At the r2SCAN+rVV10 level, WNi3P5 (tungsten nickel phosphide) (P4/mmm) shows a volume of 13.7 A^3/atom.
At the r²SCAN level, Sc7N (P63/mmc) (remark: the magnetic order is undecided) shows a largest atomic magnetic moment of 0.47 μ_B, a net magnetization of 0.25 T, an absolute spin polarisation at the Fermi level of 10 % and a magnetic energy difference ΔE = E_other − EFM (lowest-energy other order) of 0.0 meV per magnetic atom.
At the r2SCAN+rVV10 level, MgSc2TaS6 (magnesium scandium tantalum sulfide) (Imm2) shows a volume of 21.2 A^3/atom.
According to r²SCAN, YMnO4 (yttrium manganese oxide) (I41/amd) has a net spin moment of 0.00 μB per atom.
According to r²SCAN, MoGa2B (molybdenum gallium boride) (Cmcm) has a density ρ of 6.93 g/cm3, an atomization energy per atom of 4.60 eV per atom and a density of states at the Fermi level of 0.283 per eV per atom.
According to r²SCAN, Co8Sn (I4/mmm) has a density ρ of 9.19 g/cm3, a decomposition energy (negative if stable) of 96 meV per atom, an atomization energy per atom of 4.47 eV per atom and a density of states at the Fermi level of 0.53 per eV per atom.
According to G0W0@r2SCAN (with r2SCAN's spin-orbit coupling added), rock-salt PbSe (Fm-3m) has a calculated min. direct gap (G0W0, incl. SOC) of 0.31 eV and a calculated G0W0+SOC direct–fundamental gap difference of 0.00 eV.
At the r²SCAN level, K8MnGa4Al3O16(OH)4 (P1) shows a decomposition energy (negative if stable) of 32 meV per atom.
At the r2SCAN+U level, HfMoO4 (P2/c) shows a largest atomic magnetic moment of 1.14 μ_B, a net magnetization of 0.00 T and a magnetic energy difference ΔE = E_other − EFM (lowest-energy other order) of -1 meV per magnetic atom.
According to r²SCAN, ScNi2B (scandium nickel boride) (P6222) has a calculated Eg of 0.00 eV.
According to r²SCAN, ThIr3B2 (thorium iridium boride) (P6/mmm) has a density ρ of 16.49 g/cm3, a decomposition energy (negative if stable) of 15 meV per atom, an atomization energy per atom of 7.36 eV per atom and a density of states at the Fermi level of 0.30 per eV per atom.
At the r²SCAN level, Ir3MoO8 (Immm) shows a shear elastic modulus of 100 GPa and an elastic modulus (E) of 269 GPa.
At the r²SCAN level, Ca15B8 (P-62m) (no spin) shows a density ρ of 1.51 g/cm3, an atomization energy per atom of 3.49 eV per atom and a density of states at the Fermi level of 0.722 per eV per atom.
According to HSE, CuBSeS (Cc) has a calculated minimum direct band gap of 2.37 eV and a calculated band gap with SOC of 2.36 eV.
According to r²SCAN, Mn5Fe5Si6 (manganese iron silicide) (Amm2) has a volume of 12.0 A^3/atom.
At the r²SCAN level, LaTiCuSi (lanthanum titanium copper silicide) (Cmcm) (no spin) shows an E_form of -0.52 eV per atom.
At the r2SCAN+rVV10 level, Cu2Ga2TaSe5 (P1) shows an E_form of -0.57 eV per atom.
According to diffusion Monte Carlo on cohesion (with LDA's fixed nodes), Mg3SbN (P63/mmc) has an E_coh (DMC) of 3.15 eV per atom.
At the r²SCAN level, aragonite CaCO3 (Pnma) shows an ion-clamped dielectric constant (r²SCAN) of 2.76. Experimentally, CaCO3 (calcite, R-3c) has an electronic permittivity of 2.182 (along c, extrapolated from visible refractive index, refractive index dispersion).
At the r2SCAN+U level, Er8Mn3Mo5O28 (erbium manganese molybdenum oxide) (C2) (remark: 4f moments left out; the magnetic order is undecided) shows a largest atomic magnetic moment of 3.93 μ_B, a net magnetization of 0.00 T and a magnetic energy difference ΔE = E_other − EFM (lowest-energy other order) of -1 meV per magnetic atom.
At the r²SCAN level, GaRuO4 (gallium ruthenium oxide) (I41md) shows a net spin moment of 0.00 μB per atom.
At the r²SCAN level, Y3WN5 (yttrium tungsten nitride) (P21/m) shows an E_form of -1.54 eV per atom.
At the r²SCAN level, MnGaPo2 (P-3m1) shows a largest atomic magnetic moment of 4.28 μ_B, a net magnetization of 0.00 T, an absolute spin polarisation at the Fermi level of 0.00 % and a magnetic energy difference ΔE = E_other − EFM (lowest-energy other order) of -271 meV per magnetic atom.
According to r2SCAN+rVV10, V2MoS6 (vanadium molybdenum sulfide) (P63/mcm) has an E_form of -0.99 eV per atom.
At the r2SCAN+U level, NaFeGa4O8 (P2/m) shows a density ρ of 5.41 g/cm3 and a decomposition energy (negative if stable) of 17 meV per atom.
According to r2SCAN+rVV10, Cu4CrSe5 (copper chromium selenide) (P3m1) (remark: the magnetic order is undecided) has a largest atomic magnetic moment of 3.02 μ_B, a net magnetization of 0.00 T, an absolute spin polarisation at the Fermi level of 0.00 % and a magnetic energy difference ΔE = E_other − EFM (lowest-energy other order) of -1 meV per magnetic atom.
According to r²SCAN, Y2Ge2VN5 (P-421m) (no spin) has a volume of 14.7 A^3/atom.
According to r2SCAN+U, MnFe3In3GaO12 (Cmcm) has a shear elastic modulus of 75 GPa and an elastic modulus (E) of 198 GPa.
According to r2SCAN+rVV10, CuRuO5 (copper ruthenium oxide) (P21212) has a density ρ of 5.29 g/cm3, a decomposition energy (negative if stable) of 53 meV per atom, an atomization energy per atom of 4.33 eV per atom and a density of states at the Fermi level of 0.25 per eV per atom.
At the r²SCAN level, NaSrP (sodium strontium phosphide) (P-62m) shows a volume of 25.4 A^3/atom.
At the r²SCAN level, Ca2W3Si4 (calcium tungsten silicide) (P21/c) shows an E_form of -0.31 eV per atom.
According to r2SCAN+U, CuVF4 (copper vanadium fluoride) (P21212) (remark: the magnetic order is undecided) has a largest atomic magnetic moment of 1.88 μ_B, a net magnetization of 0.33 T and an absolute spin polarisation at the Fermi level of 100 %.